Computed values

Within r2SCAN+U, Cr2OCl2 in No. 70 is found to have a quadrupole coupling size (O) of 0.615 MHz, a highest NQR line (O) of 0.163 MHz, a field gradient Vzz (Cl) of -8.67 ×10²¹ V/m², a field gradient's asymmetry (Cl) of 0.21, a quadrupole coupling size (Cl) of 17.1 MHz and a highest NQR line (Cl) of 8.63 MHz.

MgMnGaO4 in P4122 was studied in r2SCAN+U, where its quadrupole coupling size (Mn) equals 35.6 MHz, its highest NQR line (Mn) equals 10.5 MHz, its field gradient Vzz (Ga) equals -0.20 ×10²¹ V/m², its field gradient's asymmetry (Ga) equals 0.41, its quadrupole coupling size (Ga) equals 0.836 MHz and its highest NQR line (Ga) equals 0.429 MHz.

Within r2SCAN, Sr2NiSn8 in P4/mmm is found to have a quadrupole coupling size (Ni) of 2.12 MHz and a highest NQR line (Ni) of 1.06 MHz.

Within r2SCAN+U, Rb2NaCoF6 in No. 71 is found to have a quadrupole coupling size (Na) of 0.375 MHz, a highest NQR line (Na) of 0.190 MHz, a field gradient Vzz (Co) of 23.6 ×10²¹ V/m², a field gradient's asymmetry (Co) of 0.09, a quadrupole coupling size (Co) of 240 MHz and a highest NQR line (Co) of 51.3 MHz.

Within r2SCAN+U, NaCoRuCl6 in C2 is found to have a quadrupole coupling size (Co) of 82.1 MHz, a highest NQR line (Co) of 17.6 MHz, a field gradient Vzz (Ru) of -21.2 ×10²¹ V/m², a field gradient's asymmetry (Ru) of 0.02, a quadrupole coupling size (Ru) of 236 MHz and a highest NQR line (Ru) of 70.8 MHz.

RbIF8 in P4/nmm was studied in r2SCAN, where its quadrupole coupling size (I) equals 51.3 MHz and its highest NQR line (I) equals 15.4 MHz.

Mg2Zn2Ga3 in No. 12 was studied in r2SCAN, where its quadrupole coupling size (Zn) equals 6.68 MHz and its highest NQR line (Zn) equals 1.83 MHz.

Bi2Co2O7 in No. 227 was studied in r2SCAN+U, where its quadrupole coupling size (Co) equals 10.6 MHz and its highest NQR line (Co) equals 2.28 MHz.